Calculated properties

r2SCAN+rVV10 run on β-Si3N4(0001) surface with 6.0 NH2 and 6.0 NH groups per nm², Br atom (in Br3Hf; bonded to Hf; accepting an H bond from N; one of 3 alike) of the adsorbed product of the step N-H* + HfBr4 → N-HfBr3* + HBr, areal coverage of 0.67 per square nanometer (remark: the product may have lower forms) finished: internuclear distance of the bromine-hafnium bond = 2.64 Å, H-bond distance as acceptor, measured to the H on the donor N = 2.74 Å, height z (z = 0 at the top heavy atom of the adsorbate-free surface) = 2.1 Å
r2SCAN+rVV10 run on bare W(110) slab, Br atom (bonded to Hf, and to W of the surface; one of 2 alike) of intact adsorbed HfBr4, areal coverage of 0.88 per square nanometer (remark: at best metastable, as a reacted form is lower) finished: internuclear distance of the bromine-hafnium bond = 2.65 Å, Br–W(surf) bond length = 2.75 Å, height z (z = 0 at the top heavy atom of the adsorbate-free surface) = 2.9 Å
r2SCAN+rVV10 run on bare Ru(0001), Br atom (bonded to Hf, and to 3 Ru of the surface; one of 2 alike) of intact adsorbed HfBr4, coverage 0.99 per nm² finished: internuclear distance of the bromine-hafnium bond = 2.83 Å, shortest adsorbate–surface Br–Ru distance = 2.66 Å, maximum bond length r_max(Br–Ru_surf) = 2.80 Å, height z (z = 0 at the top heavy atom of the adsorbate-free surface) = 2.2 Å
r2SCAN+rVV10 run on hydroxylated α-Al2O3(0001), with 15.3 bridging OH per nm², Br atom (bonded to Hf; accepting 2 H bonds from O; one of 4 alike) of intact adsorbed HfBr4, coverage 0.73 per nm² finished: internuclear distance of the bromine-hafnium bond = 2.64 Å, shortest HB length rHB (H to acceptor, accepted from O–H) = 2.45 Å, height z (z = 0 at the top heavy atom of the adsorbate-free surface) = 2.8 Å
r2SCAN+rVV10 run on hydroxylated monoclinic HfO2 (-111) facet with 2.3 terminal OH and 2.3 μ-OH groups per nm², Br atom (in Br3Hf; bonded to Hf) of the adsorbed product of the step O-H* + HfBr4 → O-HfBr3* + HBr, areal coverage of 0.76 per square nanometer (remark: the product may have lower forms) finished: internuclear distance of the bromine-hafnium bond = 2.51 Å, height z (z = 0 at the top heavy atom of the adsorbate-free surface) = 2.7 Å